crystal, symmetry, case, method, remark, result, observed
YScAs, #129, -, GGA-PBEsol, -, density of states within about 0.2 eV of the Fermi level 0.766 states/eV per atom, -
Ge2PtS2Te2, -, "neutral Ge-on-Pt antisite in a sheet, 35-atom cell", HISS, -, ionization potential 6.46 eV, -
BaSrTiSnO₆, #216, -, SevenNet-l3i5 (machine-learned potential), -, bulk modulus 152 GPa, -
HfNb₂N, #129, "(100) slab, 9.7 Å thick film", LDA, -, density of states within about 0.2 eV of the Fermi level 0.888 states/eV per atom, -
Sr2Ag3GaAl4, P-4m2, "neutral Ga interstitial, 30-atom cell, from the pure elements", GGA-PBEsol, doubtful: a label or description may not fit the structure that was computed, formation energy 1.01 eV, -
PuIr₂Si₂, #129, "(100) slab, 6.1 Å thick film", GGA-PBEsol, not the ground state, work function 4.22 eV, -
MgHf₄InN₂, #187, "neutral Hf-on-In antisite defect, supercell size: 32 atoms", GGA-PBEsol, -, density of states within about 0.4 eV of the Fermi level 0.533 states/eV per atom, -
Pd₂ZrSi₂, #139, -, r²SCAN, -, density of states within about 0.4 eV of the Fermi level 0.474 states/eV per atom; shear modulus (Hill average) 61.70 GPa; Young's modulus (Hill average) 165.4 GPa; elastic constant C11 222.2 GPa; elastic constant C12 132.5 GPa; elastic constant C13 145.7 GPa, -
LiNbO3-type LiTaO₃, -, -, GGA-PBEsol, -, calculated widest gap near the Fermi level 3.744 eV; calculated gap between filled and empty levels 3.744 eV, band gap = 4.7 eV
tetragonal SrNbO₃, -, "neutral O self-interstitial, 30-atom simulation cell, with respect to the elemental phases", r2SCAN+rVV10, -, formation energy -2.92 eV, -
IrGeP, #31, -, HSE, -, calculated smallest direct gap 1.098 eV; hole mass (harmonic mean over directions) 0.189 m_e, -
AgZn₂GaS₄, -, "(100) surface slab, approximately 11 Å in thickness, {110}-oriented with respect to the parent tetragonal axes", GGA-PBEsol, -, ionization potential 6.14 eV, -